monoclinic Ac2BeO4 (space group P21/c, monoclinic) was studied in HSE06, where its heat of formation equals -3.24 eV atom⁻¹.
Within r2SCAN, LaNi2Si2 (space group I4/mmm) is found to have a magnetization M of 0.00 Bohr magnetons per atom.
orthorhombic CsTa26Nb4S4 (space group Fmmm, orthorhombic) was studied in r2SCAN, where its B_0 equals 92 GPa.
rhombohedral YInTe2 (space group R-3m, rhombohedral) was studied in r²SCANh, where its theoretical VBM–CBM gap equals 0.62 eV.
Ba3Ca2CuV3O13 (space group P63/m) was studied in HSE06, where its theoretical VBM–CBM gap equals 3.96 eV.
cubic Gd2Ge2O7 (space group Fd-3m, cubic) was studied in r2SCAN, where its D_calc equals 7.58 g/cc, its E_hull (compound itself excluded from the hull) equals 10 meV atom⁻¹ and its E_coh per atom equals 6.02 eV atom⁻¹. When Gd2Ge2O7 (phase not stated) is measured, the density is 6.7 g/cm³.
Within r2SCAN, monoclinic La8Bi7O28(AsO4) (space group P2, monoclinic) is found to have a shear modulus μ of 33 GPa and a Young's modulus E of 91 GPa.
orthorhombic Mg31PtTe24S8 (space group Cmm2, orthorhombic) was studied in HSEsol, where its heat of formation equals -1.08 eV atom⁻¹.
The (001) surface of SrTa2O6 (space group I4/mmm) was studied in r2SCAN (remark: may be polar), where its surface energy equals 1.41 J m⁻².
orthorhombic ThSi (2 1 1) (space group Pnma, orthorhombic) was studied in r²SCAN+rVV10, where its work function φ equals 3.22 eV.
Mo3In (space group Pm-3n) was studied in r2SCAN, where its shear modulus μ equals 99 GPa and its Young's modulus E equals 258 GPa.
rhombohedral Tb2SeS (space group R3m, rhombohedral) was studied in r2SCAN (remark: 4f moments left out), where its magnetization M equals 0.00 Bohr magnetons per atom.
orthorhombic Y2HfN3 (space group Fddd, orthorhombic) was studied in r2SCAN, where its magnetization M equals 0.00 Bohr magnetons per atom.
Within r²SCAN+rVV10, orthorhombic CsAsSeS5 (space group Pmn21, orthorhombic) is found to have a shear modulus μ of 4.4 GPa and a Young's modulus E of 11.7 GPa.
cubic Sr3Al2Si3O12 (space group Ia-3d, cubic) was studied in HSE06, where its theoretical smallest direct band-gap energy E_g,dir equals 6.41 eV.
monoclinic Mg6Cr5VO24 (space group P21/m, monoclinic) was studied in r²SCAN+U, where its B_0 equals 68 GPa.